| formula | system | method | remark | calculated undoped band-gap energy E_g0 [eV] |
|---|---|---|---|---|
| α-Ga2O3 (R-3c) with Nb on 3.12% of the Ga sites (1.3×10²¹ cm⁻³) | periodic array of neutral dopants, at the undoped r2SCAN lattice, no spin-orbit coupling | HSE06 on r²SCAN geometries | not checked against measurements | 4.616 |